compound	case	method	remark	result
amorphous InGaZnO4	O atom (bonded to 2 In, 1 Ga and 1 Zn at 1.87 to 2.37 Å), defect-free, quenched sample 4	LAK on r2SCAN geometries	such values missed their lab check; a learned potential made the glass	C_Q(¹⁷O) 2.41 MHz
amorphous indium gallium oxide with an atomic In:Ga ratio of 1:1	O atom (neighbours Ga at 1.89 Å (which has 4 O), In at 2.14 Å (6 O), Ga at 2.18 Å (5 O), In at 2.37 Å (6 O); 2.63 Å from the defect) at interstitial H (charge -1; as H on metal; nearest metals Ga at 1.8 Å, In at 2.0 Å, In at 2.7 Å, In at 3.1 Å and In at 3.4 Å)	HSE06 on r2SCAN geometries	such values missed their lab check; a learned potential made the glass; usually not the lowest form at this charge; includes a lasting rearrangement of the glass	C_Q(¹⁷O) 1.82 MHz; quadrupolar asymmetry parameter η$_{Q}$ 0.73
amorphous-phase Ga$_{2}$O$_{3}$	O atom (bonded to 3 Ga; 3.92 Å from the defect) at interstitial H (charge -1; as H on metal; nearest metals Ga at 1.6 Å, Ga at 1.7 Å, Ga at 2.5 Å, Ga at 2.6 Å and Ga at 3.2 Å)	HSE06 on r2SCAN geometries	such values missed their lab check; a learned potential made the glass; usually not the lowest form at this charge	C_Q(¹⁷O) 5.81 MHz
a-InGaZnO (In:Ga:Zn = 5:1:6)	O atom (bonded to 3 In and 1 Zn; 3.21 Å from the defect) at interstitial H (charge +1; as a hydroxyl; nearest metals Zn at 2.5 Å, In at 2.5 Å, Ga at 2.6 Å, Zn at 2.7 Å and Zn at 3.0 Å)	r2SCAN meta-GGA	such values missed their lab check; a learned potential made the glass; includes a lasting rearrangement of the glass	C_Q(¹⁷O) -0.80 MHz; quadrupolar asymmetry parameter η$_{Q}$ 0.60